Computed values

Q: What does r2SCAN+D3(BJ) give for a neutral Te vacancy defect (site 2 of 4) in Hf₂ZrSe₂Te₄ (space group P3m1, No. 156) (36-atom supercell)?
A: The N(E) within ~0.4 eV of E_F is 0.271 states/eV per atom.